With DFT (r2SCAN), we obtain for Pb4CdSeSTe3 (space group Cm) an average distance from Se to its 5 nearest neighbors of 3.062 angstrom and an average distance from S to its 5 nearest neighbors of 2.966 angstrom.

Calculations on Sb4As2Se3 (space group C2/m) with DFT (PBEsol) yield an average distance from Se to its 5 nearest neighbors of 2.969 angstrom.

Calculations on V3TeSe (space group Cmcm) with r2SCAN+D3(BJ) yield an average distance from Se to its 5 nearest neighbors of 2.534 angstrom.

Calculations on Nb9TeSe5 (space group Fmm2) with r2SCAN+D3(BJ) yield an average distance from Se to its 5 nearest neighbors of 2.699 angstrom.

Calculations on Ge5Se3S3 (space group Cm) with DFT (PBEsol) yield an average distance from Se to its 5 nearest neighbors of 2.693 angstrom and an average distance from S to its 5 nearest neighbors of 2.624 angstrom.